First-principles data

Q: What does DFT-PBEsol give for AgAuNi6In2 in Cm?
A: The average distance from Ag to its 15 nearest neighbors is 2.835 Å and the average distance from Au to its 15 nearest neighbors is 2.836 Å.